First-principles data

HLE17 gives AlGaB2N4 [R3m] (+1% biaxial strain in the (0001) plane, other dimensions held) a theoretical smallest direct gap of 3.993 eV.